Calculated properties

Task: estimate the binary-encounter-Bethe (BEB) theory on Hartree-Fock orbitals with an ωB97M-V threshold result for gaseous Ru(acac)(CO) (name: (acetylacetonato)(carbonyl)ruthenium) (remark: not checked against measurements; Hartree-Fock's electronic state may differ from DFT's).
Answer: total electron-impact ionization cross section at 50 eV 19.8 Å², total electron-impact ionization cross section at 70 eV 21.6 Å², total electron-impact ionization cross section at 100 eV 21.6 Å², total electron-impact ionization cross section at 200 eV 18.0 Å², total electron-impact ionization cross section at 500 eV 10.9 Å² and total electron-impact ionization cross section at 1000 eV 6.74 Å²

Task: estimate the PBE0-D3(BJ) on r2SCAN+rVV10 geometries result for the reaction Si-CH3 + HBr → Si-Br + CH4 of one molecule with one Si-CH3 bond in organosilicate glass (SiCOH) with CH3/Si = 2/3 (Si27C18O45H54 model) (attack on Si bonded to 3 O and 1 C, cleaving one typical 1.85 Å bond to C that carries 3 H and 1 Si, at 108°, 112° and 113° to that bond) (remark: barely checked against measurements; the glass is a bond-switching model; probably about 0.2 eV too low, to judge by coupled cluster on molecules; a higher saddle may lie on the way).
Answer: transition-state energy (relative to the free gas and the empty glass) 1.45 eV and activation barrier (from the molecule's lowest state beside the bond) 1.80 eV

Q: What does transition-state theory with Eckart tunneling on ωB97M-V//ωB97X-D3(BJ) give for the gas-phase reaction Al(CH3CH(CH3)O)(CH3)2 + SiH(NH2)3 → AlH(CH3)2 + Si(NH2)3(OCH(CH3)2) (second reactant: a molecular model of a hydride on nitride; surface modeled: silicon nitride) (remark: not checked against measurements; overstated, as the saddle lies below the reactants)?
A: The log10 of the reaction probability per collision (100 °C, high-pressure limit) is -7.1, the log10 of the reaction probability per collision (200 °C, high-pressure limit) is -7.2, the log10 of the reaction probability per collision (300 °C, high-pressure limit) is -7.3 and the log10 of the reaction probability per collision (400 °C, high-pressure limit) is -7.3.

Q: What does RPBE ΔSCF on r2SCAN+rVV10 geometries give for a C atom (in CF; bonded to F, and to Ru of the surface) of reacted CF3 (split into CF (on Ru) and 2 × F (on Al and Ru)) on clean RuAl(110) (adsorbed at a surface density of 1.00 × 10¹⁴ per cm²) (remark: its lab check passed, but had no case like this; other products may be lower)?
A: The core-level C 1s binding energy (from the Fermi level, calibrated to one measured line) is 285.83 eV.

Task: estimate the transition-state theory on r2SCAN+rVV10 result for the reaction [C4H9O3P]H* + Hf(NMe2)4 → [C4H9O3P]Hf(NMe2)3* + HNMe2 (Hf(NMe2)4 = tetrakis(dimethylamido)hafnium) at a full inhibitor layer of butylphosphonic acid (bound by BuPO3H2 + OH* → PC4H10O3* + H2O; 5.4 per nm²) on amorphous Al2O3 with 7.2 OH per nm² (1.11 nm² cell, gas at 10 Pa) (remark: not checked against measurements; a chelated product may be lower; a product has no bond to the surface, and might desorb; from a constrained structure, not a true saddle; one patch of a glass that a learned potential made; other bonds change too; the reference layer relaxed to a lower form; the slab has a lower form; the top may be a constrained point on the way into the layer; with estimated vibrations).
Answer: log10 of the reverse rate constant in s⁻¹ (250 °C) -0.6

Task: estimate the r2SCAN with semicore states result for an O atom (bonded to 1 In, 1 Ga and 1 Zn at 1.84 to 2.16 Å) in amorphous InGaZnO4 (defect-free, quenched sample 3) (remark: such values missed their lab check; a learned potential made the glass).
Answer: quadrupole coupling C_Q of ¹⁷O 5.50 MHz

Q: What does PBE0-D3(BJ) give for the gas-phase reaction ZrCl3(NHtBu) → ZrCl3(NH2) + Me2C=CH2 (remark: not checked against measurements)?
A: The reaction enthalpy at 298 K is 84.9 kJ/mol and the reaction entropy at 298 K and 1 bar is 202 J/(mol K).

Q: What does r2SCAN molecular dynamics give for the recoil ejection of F from the surface of H-terminated Si0.5Ge0.5(100)-(2×1) (one H per dimer atom) after addition of 0.8 HF per nm² (F atom 0.76 Å below the topmost atom, with 1 F-Si bond to the surface, 8.212 eV recoil along the outward surface normal, 1.22 nm² cell, 0 K, single trajectory)?
A: The rise of the F (at 6 fs) is 0.54 Å, the rise of the F (at 12.54 fs) is 1.07 Å, the rise of the F (at 18.66 fs) is 1.50 Å, the rise of the F (at 27.06 fs) is 2.01 Å, the rise of the F (at 37.56 fs) is 2.53 Å and the rise of the F (at 49.56 fs) is 3.00 Å.